Computed values

- O₂ on Ge(100)-(2×1) bearing a SH–H pair on every dimer in the same-side (non-alternating) arrangement along the row, coverage 0.78 per nm², reacted: 2 of its O on 1 Ge, inserted into a surface bond, and in the surface 1 Ge-Ge bond opened: RPBE-D3//r2SCAN+rVV10 (remark: not checked against measurements; other products may be lower) reactive adsorption energy E_ads vs. gas-phase adsorbate (more negative = stronger binding) -1.11 eV
- monoclinic ZrO2 in P21/c, C on O's site next to Ga on Zr's site, charge 0, spin 1/2, on the O site with 3 Zr at a mean 2.09 Å, about C1 symmetry: PBEsol on HSE06 geometries (remark: this charge is never the stable one) combined contribution of all carbon atoms to the net spin magnetisation 0.66 electrons, combined contribution of all gallium atoms to the net spin magnetisation 0.01 electrons, combined contribution of all oxygen atoms to the net spin magnetisation 0.24 electrons, combined contribution of all zirconium atoms to the net spin magnetisation 0.09 electrons
- the gas-phase protolysis Sc(MeCp)3 + HI → Sc(MeCp)2I + MeCpH, MeCpH: 1-methylcyclopentadiene: ωB97M-V//ωB97X-D3(BJ) ratio of the Eckart tunneling-corrected to the uncorrected rate constant for the highest TS at 100 °C 1, ratio of the Eckart tunneling-corrected to the uncorrected rate constant for the highest TS at 200 °C 1, ratio of the Eckart tunneling-corrected to the uncorrected rate constant for the highest TS at 300 °C 1, ratio of the Eckart tunneling-corrected to the uncorrected rate constant for the highest TS at 400 °C 1
- short-circuited Ru(0001)/Pca2_1-ZrO₂(111)/Ru(0001) heterostructure, 6 cation planes thick, hcp Ru strained to fit the film, abrupt single-domain model, polarization counted from cubic fluorite, with 1/2 F added for each outermost cation at its top interface: LDA on r2SCAN+rVV10 geometries (remark: not checked against measurements; rough, as the potential in the film isn't linear; such voltages were far off in lab checks, mostly with the wrong sign) built-in voltage (Φ_Bn,top − Φ_Bn,bottom)/q at D = 0 -0.01 V